We ran r2SCAN meta-GGA on the (001) surface of TmMnFe5Sn6 (Cmm2) (slab: large) and found that its F adsorption energy (r2SCAN) is -1.05 eV.